- oxygen vacancy (V_O) in amorphous InGaZnO4 quenched at 270 K/ps, independent structural model 4 with 168 atoms: HSE06 + transition-state theory with r2SCAN prefactors (remark: a learned potential made the glass; not checked against measurements; corrected for the glass's own relaxation) lg(D / cm² s⁻¹) at 100 °C, Fermi level at EC, with trapping at charge 0 -25.8, lg(D / cm² s⁻¹) at 200 °C, Fermi level at EC, with trapping at charge 0 -20.7, lg(D / cm² s⁻¹) at 300 °C, Fermi level at EC, with trapping at charge 0 -17.3, lg(D / cm² s⁻¹) at 400 °C, Fermi level at EC, with trapping at charge 0 -15.0